CaMnRhAs2 in F222 was studied in PBEsol+DMFT, where its largest lasting moment of a d shell in the paramagnet equals 1.348 μB, its largest instantaneous moment of a d shell equals 2.374 μB and its mass enhancement of the quasiparticles equals 2.124.
Ru5Ti in P-62m, #189 was studied in PBEsol+DMFT, where its largest lasting moment of a d shell in the paramagnet equals 0.130 μB, its largest instantaneous moment of a d shell equals 1.576 μB and its mass enhancement of the quasiparticles equals 1.200.
Sc2Mn2Al in Immm was studied in PBEsol+DMFT, where its largest lasting moment of a d shell in the paramagnet equals 0.827 μB, its largest instantaneous moment of a d shell equals 2.145 μB and its mass enhancement of the quasiparticles equals 1.669.
AlNiPdZr in F-43m, #216 was studied in PBEsol+DMFT, where its largest lasting moment of a d shell in the paramagnet equals 0.125 μB, its largest instantaneous moment of a d shell equals 1.016 μB and its mass enhancement of the quasiparticles equals 1.201.
Within PBEsol+DMFT, In3Fe2 in P-3m1, #164 is found to have a largest lasting moment of a d shell in the paramagnet of 1.938 μB, a largest instantaneous moment of a d shell of 2.367 μB and a mass enhancement of the quasiparticles of 5.316.
Within PBEsol+DMFT, IrV3 in Fm-3m, #225 is found to have a largest lasting moment of a d shell in the paramagnet of 0.165 μB, a largest instantaneous moment of a d shell of 1.855 μB and a mass enhancement of the quasiparticles of 1.227.
Within PBEsol+DMFT, C38-type AlMnGe is found to have a largest lasting moment of a d shell in the paramagnet of 2.095 μB and a largest instantaneous moment of a d shell of 2.678 μB.
Nb2Pd in C2/m was studied in PBEsol+DMFT, where its largest lasting moment of a d shell in the paramagnet equals 0.097 μB, its largest instantaneous moment of a d shell equals 1.742 μB and its mass enhancement of the quasiparticles equals 1.107.